At the r²SCAN+rVV10 level, orthorhombic TlRbTe (Pnma, orthorhombic) shows a shear modulus of 5 GPa and a Young's modulus of 14 GPa.

According to DFT-PBE, orthorhombic GaIrY (Pnma, orthorhombic) has a shear modulus of 33.3 GPa and a Young's modulus of 92 GPa.

According to r²SCAN+U, orthorhombic U₅O₁₃ (Pbam, orthorhombic) has a shear modulus of 64.3 GPa and a Young's modulus of 172 GPa.

At the DFT-r2SCAN level, tetragonal Co₂CeP₂ (I4/mmm, tetragonal) shows a shear modulus of 109 GPa and a Young's modulus of 258 GPa.

According to r²SCAN+rVV10, ScAuSi (F-43m) has a shear modulus of 53 GPa and a Young's modulus of 138 GPa.

According to DFT-r2SCAN, orthorhombic In₄NiLa (Cmcm, orthorhombic) has a shear modulus of 36 GPa and a Young's modulus of 93 GPa.

At the DFT-r2SCAN level, cubic InPd (Pm3̄m, cubic) shows a shear modulus of 35 GPa and a Young's modulus of 97 GPa.

According to DFT-r2SCAN, S-Al₂CuMg has a shear modulus of 53 GPa and a Young's modulus of 132 GPa.

At the DFT-r2SCAN level, barytocalcite BaCaC₂O₆ shows a shear modulus of 30 GPa and a Young's modulus of 77 GPa.

In experiments on MgF2 (P42/mnm), the shear modulus is 54.7 GPa and the Young's modulus is 139 GPa. According to DFT-r2SCAN, rutile MgF₂ has a shear modulus of 55 GPa and a Young's modulus of 141 GPa.

According to DFT-r2SCAN, cubic ordered YMg₀.₅Cd₀.₅ (Fm3̄m, cubic) (without spin polarization) has a shear modulus of 28 GPa and a Young's modulus of 72 GPa.

According to DFT-r2SCAN, CuZn2GaS4 (I-4) has a shear modulus of 37 GPa and a Young's modulus of 97 GPa.

At the DFT-r2SCAN level, rhombohedral Al₅Mo (R3̄c, rhombohedral) shows a shear modulus of 99 GPa and a Young's modulus of 237 GPa.

At the r²SCAN+U level, orthorhombic Fe₂AcTbO₆ (Pmc2₁, orthorhombic) shows a shear modulus of 85 GPa and a Young's modulus of 221 GPa.

At the DFT-r2SCAN level, tetragonal Ru₄CaKAs₄ (P4/mmm, tetragonal) shows a shear modulus of 41 GPa and a Young's modulus of 101 GPa.

According to DFT-r2SCAN, rhombohedral SnAgSe₂ (R3̄m, rhombohedral) has a shear modulus of 28 GPa and a Young's modulus of 73 GPa.

At the DFT-r2SCAN level, La3Ag4Sn4 (Immm) shows a shear modulus of 42 GPa and a Young's modulus of 105 GPa.

According to r²SCAN+rVV10, monoclinic MoVKO₆ (P2₁, monoclinic) has a shear modulus of 28 GPa and a Young's modulus of 71 GPa.

At the DFT-r2SCAN level, Ba(BF4)2 (C2/m) shows a shear modulus of 15 GPa and a Young's modulus of 40 GPa.

According to DFT-r2SCAN, cubic ordered W₀.₅Mo₀.₅Re (Fm3̄m, cubic) has a shear modulus of 148 GPa and a Young's modulus of 388 GPa.

According to DFT-r2SCAN, TaCoGe (Pnma) has a shear modulus of 116 GPa and a Young's modulus of 298 GPa.

At the DFT-r2SCAN level, NiPd2Bi2 (P-6m2) shows a shear modulus of 24 GPa and a Young's modulus of 67 GPa.

According to DFT-r2SCAN, CsAgSiAs2 (Cccm) has a shear modulus of 12 GPa and a Young's modulus of 31 GPa.

At the r²SCAN+U level, rhombohedral CoO₂H (R3m, rhombohedral) shows a shear modulus of 67.8 GPa and a Young's modulus of 177 GPa.

According to r²SCAN+rVV10, FeTe (Cmme) has a shear modulus of 18 GPa and a Young's modulus of 42 GPa.

As measured, CrSi (P213) has a Young's modulus of 269.78 GPa. According to DFT-r2SCAN, cubic CrSi (P2₁3, cubic) (without spin polarization) has a shear modulus of 134 GPa and a Young's modulus of 335 GPa.

According to DFT-r2SCAN, B2 BeTi has a shear modulus of 82.9 GPa and a Young's modulus of 205 GPa.

At the DFT-r2SCAN level, GdAu2In (Fm-3m) shows a shear modulus of 20.7 GPa and a Young's modulus of 58 GPa.

At the DFT-r2SCAN level, rutile MnO₂ shows a shear modulus of 119 GPa and a Young's modulus of 308 GPa.

At the DFT-r2SCAN level, orthorhombic SnNiLa (Pnma, orthorhombic) shows a shear modulus of 32 GPa and a Young's modulus of 84 GPa.

According to DFT-r2SCAN, tetragonal Al₂NiCo (P4/mmm, tetragonal) (without spin polarization) has a shear modulus of 95 GPa and a Young's modulus of 243 GPa.

At the DFT-r2SCAN level, L21 SnMnRh₂ shows a shear modulus of 69 GPa and a Young's modulus of 185 GPa.